DFT results

1. Th2MgC2Cl2 (R-3m): r2SCAN+rVV10 volume 21 Å³ per atom
2. ThNH (Pnma): r2SCANh theoretical direct band gap 3.49 eV, crystallographic density Dx 9.15 g/cm³, ΔE vs. competing phases 16 meV/atom
3. LaMn₄Sb₁₂ (Im3̄): DFT-r2SCAN formation energy per atom -0.2 eV atom⁻¹
4. TiV₄SiSb₂ (I4/mcm): DFT-r2SCAN magnetization M 0.0 μB per atom
5. BiO(IO3) (P21): r2SCAN with spin-orbit coupling r2SCAN VBM valley splitting 0.000 meV
6. Ba2TiSnS6 (P-3m1): DFT-HSE06 theoretical band gap Eg 1.5 eV
7. NaWMoO₆ (P4mm): DFT-r2SCAN ΔE vs. competing phases 12 meV/atom, total density of states (TDOS) at EF 0.17 per eV per atom
8. CoNiAlSi₂ (P3m1): DFT-r2SCAN magnetization M 0.0 μB per atom
9. ScHf₃N₅ (Cm): DFT-HSE06 theoretical direct band gap 2.62 eV
10. Ca(SH)₂ (P3̄m1): r2SCAN+rVV10 volume 19 Å³ per atom
11. CsLi₄I₃Cl₂ (P4̄m2): r2SCAN+rVV10 crystallographic density Dx 3.60 g/cm³, ΔE vs. competing phases 32 meV/atom, cohesive energy Ec 3.15 eV atom⁻¹
12. ScTi₃N₅ (Cm): r2SCAN+rVV10 magnetization M 0.0 μB per atom
13. NaAg₃Te₂ (P3̄m1): HSEsol theoretical direct band gap 2.20 eV, crystallographic density Dx 5.35 g/cm³, ΔE vs. competing phases 121 meV/atom
14. CsCrF₄ (P4/mmm): r2SCAN+U magnetization M 0.0 μB per atom
15. KTlTe₂ (I4/mcm): DFT-r2SCAN volume 36 Å³ per atom
16. K₂LiScSb₂ (P4̄m2): DFT-r2SCAN formation energy per atom -0.9 eV atom⁻¹